Q: What does r2SCAN+rVV10 give for polar orthorhombic Hf0.5Zr0.5O2 (space group Pca2_1) with 6.25% of the cations replaced by Y and 6.25% by P (stress-free, one quasi-random Hf14Zr14Y2P2O64 cell, single domain, axis 1 the long one and 3 along the polarization as counted from fluorite)?
A: The frozen-ion elastic constant C33 is 416 GPa.